Cs4Co3F10 (space group P-1) was studied in r2SCAN+U, where its shear modulus of elasticity equals 15.9 GPa, its Young's modulus of elasticity equals 41.7 GPa, its Poisson ratio (ν) equals 0.32, its density equals 4.77 g/cm³, its bulk modulus equals 37.8 GPa and its universal anisotropy index A^U equals 0.06.

Within r2SCAN+rVV10, C13H13N3O2S (space group P-1) is found to have a calculated lowest direct bandgap of 2.84 eV.